Task: estimate the SCAN0 result for NaClF (space group I4/mmm, No. 139) (-0.8% (110) biaxial strain).
Answer: theoretical band gap 4.6 eV

Task: estimate the HSE06 result for Sc2TeS (space group P4/mmm).
Answer: theoretical band gap 0.0 eV

Task: estimate the PBEsol result for Nb8CuNi3 (space group C2/m, No. 12).
Answer: theoretical band gap 0.0 eV

Q: What does PBEsol give for Mn2Fe2PdNi3 (space group C2/m, No. 12)?
A: The theoretical band gap is 0.0 eV.

As measured, unstrained As2O3 (phase not stated) has a band gap of 4.0 eV.
Task: estimate the SCAN+rVV10 result for As2O3 (space group R3m) (-2% uniaxial strain along [1-100]).
Answer: theoretical band gap 3.4 eV

Task: estimate the DD-r²SCANH result for C28H30O2S2 (space group P-1, No. 2).
Answer: theoretical band gap 2.8 eV

Q: What does LDA give for CH7N7O4 (space group Pc, No. 7) (external pressure of 1 GPa)?
A: The theoretical band gap is 1.9 eV.

Q: What does HSE06 give for WMo2O6 (space group C222, No. 21)?
A: The theoretical band gap is 0.0 eV.

Task: estimate the HSE06+D3 result for C10H4O2Se4 (space group P-1, No. 2) (at the lattice parameters of C10H4O2S4).
Answer: theoretical band gap 1.3 eV

Q: What does r2SCAN give for Mg2VO3 (space group Immm)?
A: The theoretical band gap is 2.1 eV.

Q: What does HSE06 give for delta-Pd2Al3 (space group P-3m1, No. 164) (strained +3.38% in shear between [0001] and [11-20])?
A: The theoretical band gap is 0.0 eV.

Q: What does HSE06 give for Np2Pd2In (space group P4/mbm, No. 127) (remark: not the ground state)?
A: The theoretical band gap is 0.0 eV.

Q: What does rSCAN give for KHBr2 (space group I4/mcm) (+4.5% shear strain between [001] and [100])?
A: The theoretical band gap is 5.2 eV.

Q: What does HSE06 give for Cu2SiS2Te (space group Imm2, No. 44) (at the lattice parameters of Cu2GeS2Te)?
A: The theoretical band gap is 1.6 eV.

Task: estimate the LDA result for BaPb5 (space group P6/mmm).
Answer: theoretical band gap 0.0 eV

Task: estimate the HSE06 result for Al3Ni4 (space group I4/mmm, No. 139).
Answer: theoretical band gap 0.0 eV